Simulation summary

Crystal, Space group, Functional, Remark, Magnetic moment per atom [μB/atom]
Li4MoO5, Cc, r2SCAN+rVV10, -, 0.00
B2 ScPt, "Pm-3m, cubic", PBEsol, -, 0.00
NaCa2ScO4, Fmm2, r2SCAN, -, 0.00
orthorhombic Ca4NiN3, "Amm2, orthorhombic", r2SCAN+rVV10, -, 0.00
orthorhombic CsAsH2, "Cmcm, orthorhombic", r2SCAN+rVV10, -, 0.00
monoclinic bismuth cobaltate, "Cc, monoclinic", r2SCAN+U, -, 0.00
alpha-titanium nitride bromide, -, rev-vdW-DF2, -, 0.00
rhombohedral La2MnPtO6, "R-3, rhombohedral", r2SCAN, -, 0.00
hexagonal TbPo, "P-6m2, hexagonal", r2SCAN, 4f moments left out, 0.41
trigonal In3SeCl7, "P3m1, trigonal", HSE06+D3, -, 0.00
cubic Mo3Tc, "Fm-3m, cubic", r2SCAN, -, 0.00
tetragonal tungsten silicide, -, r2SCAN, -, 0.00